{"formula": "Ta7Si", "sg": "Im-3m", "xc": "r²SCAN", "energy of formation [eV/atom]": -0.1}
{"formula": "WOsSi3", "sg": "I4mm", "xc": "r²SCAN", "energy of formation [eV/atom]": -0.2}